## m-hafnium dioxide, N_{O}-H_{i} pair, 3-fold Hf-coordinated O site, mean distance 2.08 Å, total magnetic moment 1 μB for q = +3 and 0 μB for q = +2, metastable configuration for q = +2
r2SCAN results
remark: one charge is never the lowest (negative U); it has rearranged away from the named sites; the pair isn't bound at some charges; such energies were too low in their lab check
vertical optical emission energy, conduction band to defect, charge +3 before capture: 2.17 eV

## β-trisilicon tetranitride, Si_{N}-V_{N} pair, at N sites with 3 Si neighbors (average 1.74 Å) and 3 Si neighbors (average 1.74 Å), spin moment 0 μB in the 0 charge state and 1 μB in the -1 charge state, with the 0 charge state in a metastable structure
HSE06 results
remark: one charge is never the lowest (negative U); such energies were too low in their lab check
vertical optical emission energy, conduction band to defect, charge 0 before capture: 2.14 eV
Franck-Condon photoionization energy for electron release from charge -1: 3.61 eV
vertical emission energy for radiative capture of a hole by the defect in charge state -1: 2.16 eV
E_abs for hole photoemission to the valence band from q = 0 (vertical): 3.63 eV

## alpha-gallium(III) nitride, point defect F_{i}, net spin moment: 1 μB for charge 0, 0 μB for charge -1
r2SCAN results
remark: one charge is never the lowest (negative U); such energies were too low in their lab check
vertical optical emission energy, conduction band to defect, charge 0 before capture: 0.31 eV
E_abs for hole photoemission to the valence band from q = 0 (vertical): 2.05 eV

## diamond cubic elemental silicon, S_{Si}-V_{Si} pair, net spin moment: 1 μB for charge +1, 0 μB for charge 0
r2SCAN results
remark: the spin is unsure; a lower electronic state was found; such energies were too low in their lab check
vertical optical emission energy, conduction band to defect, charge +1 before capture: 0.18 eV
Franck-Condon photoionization energy for electron release from charge 0: 0.64 eV
vertical emission energy for radiative capture of a hole by the defect in charge state 0: 0.13 eV
E_abs for hole photoemission to the valence band from q = +1 (vertical): 0.59 eV

## 4H-SiC (space group P63mc), F on C's site next to a vacancy of Si, on the hexagonal site of Si and the quasi-cubic site of C, net spin 1 μB at charge +2 and 2 μB at charge +1
HISS results
remark: may be a broken-symmetry spin state; such values missed their lab check
vertical optical emission energy, conduction band to defect, charge +2 before capture: 2.14 eV
Franck-Condon photoionization energy for electron release from charge +1: 2.74 eV
vertical emission energy for radiative capture of a hole by the defect in charge state +1: 0.94 eV
E_abs for hole photoemission to the valence band from q = +2 (vertical): 1.54 eV

## alpha-quartz silicon dioxide, point defect Sb_{Si}, net spin moment: 0 μB for charge +1, 1 μB for charge 0
HSE06 results
remark: such energies were too low in their lab check
vertical optical emission energy, conduction band to defect, charge +1 before capture: 2.47 eV
Franck-Condon photoionization energy for electron release from charge 0: 6.20 eV
vertical emission energy for radiative capture of a hole by the defect in charge state 0: 1.62 eV
E_abs for hole photoemission to the valence band from q = +1 (vertical): 5.35 eV